Simulation summary

1. orthorhombic ScTiFe2 (space group Cmcm): DFT-PBEsol mean atomic volume 13.3 Å3/atom